Computed values

Within r2SCAN with HSE06's shift, a-AlOxNy (N/(N+O) = 0.47) (remark: a learned potential made the glass) is found to have a calculated Tauc-plot optical bandgap of 4.16 eV and a RI at 633 nm of 1.882.

Within r2SCAN+rVV10, a-Y0.53Lu0.27Hf0.2O1.6 (remark: a learned potential made the glass) is found to have a mass density (ρ) of 7.091 g cm⁻³, an elastic modulus (E) of 118 GPa, a ⟨CN_cation⟩ of 6.12, an avg. bond length of 2.235 Å and a formation energy per atom of -3.77 eV per atom.

a-Si0.63Sr0.21Y0.09Ca0.07OxNy (N/(N+O) = 0.17) was studied in r²SCAN (remark: a learned potential made the glass), where its εs equals 9.03.

a-In0.66Si0.22Ge0.12O1.67 was studied in r2SCAN+rVV10 (remark: a learned potential made the glass), where its mass density (ρ) equals 5.566 g cm⁻³, its elastic modulus (E) equals 91.9 GPa, its ⟨CN_cation⟩ equals 5.11, its avg. bond length equals 2.028 Å and its formation energy per atom equals -2.06 eV per atom.